vdW-DF3-opt2 predicts that orthorhombic B3AlNAs2P (Amm2, orthorhombic) (remark: doubtful: it includes the strain energy of another functional's geometry) has a mixing enthalpy with respect to Amm2 B3AlNP3 and Amm2 B3AlNAs3 of 34.94 meV per atom.